Task: estimate the r2SCAN result for Ga4SrBaO8 (P1, triclinic) (remark: doubtful: it includes the strain energy of another functional's geometry).
Answer: ΔEf -2.46 eV per atom

Task: estimate the HSE06 result for BaLaMn2S5 (P4/mmm) (-1.5% biaxial strain in the (001) plane).
Answer: highest spin moment of any atom 4.137 μ_B

Q: What does PBEsol give for Sc3Co2Ga (P4/mmm) (spins alternating (100) planes)?
A: The mass density is 5.665 g/cm³ and the average nearest-neighbor distance is 2.696 Å.

Q: What does PBEsol+DMFT give for Hg3RhHf2 (P4mm, tetragonal)?
A: The long-time d-shell moment in the paramagnet (maximum over sites) is 0.059 μ_B, the instantaneous d-shell moment (maximum over sites) is 1.181 μ_B and the mass enhancement m*/m is 1.018.

Q: What does rVV10 give for Mn2GeCl6 (C2/m, monoclinic) (moments aligned in the same direction)?
A: The highest spin moment of any atom is 4.360 μ_B.

Q: What does r²SCAN+rVV10 give for Lu2Ge2O5 (P-3m1, trigonal) (lattice fixed to that of Sc2Ge2O5)?
A: The hole effective mass (harmonic mean over directions) is 1.145 mₑ and the median energy of optical excitations is 5.292 eV.

Task: estimate the r2SCAN result for Au2HPSe4 (P1).
Answer: mass density 6.023 g/cm³, average nearest-neighbor distance 2.089 Å, lattice parameter along the a axis 6.285 Å, b-axis lattice constant 6.337 Å, lattice constant c 6.585 Å and ⟨dNN⟩ (Au site, 4-fold coordination) 2.859 Å

Q: What does HSE06 give for Mn2CaP2 (I4/mmm, tetragonal) (-1% equibiaxial strain in (001))?
A: The net magnetization is 0.73 Bohr magnetons per atom.

Task: estimate the MACE-MPA-0 (machine-learned potential) result for MgFeMnV (F-43m, cubic).
Answer: longitudinal sound speed in the polycrystalline material 5.556 km/s, S-wave velocity of the polycrystalline material 2.902 km/s and Debye temperature (elastic) 409.8 K

Task: estimate the CAM-B3LYP result for InScK2O4 (P-6m2, hexagonal).
Answer: calculated Eg 7.05 eV

Q: What does PBEsol+DMFT give for Pd9Mn7 (I4/mmm, tetragonal) (remark: not the ground state)?
A: The long-time d-shell moment in the paramagnet (maximum over sites) is 4.004 μ_B and the instantaneous d-shell moment (maximum over sites) is 4.086 μ_B.

Task: estimate the r2SCAN result for Y2In4O9 (Cm) (+2% biaxial strain in the (001) plane, other dimensions held).
Answer: E_strained − E_unstrained 10.95 meV per atom and mean in-plane stress σ∥ (positive = tensile) 6.919 GPa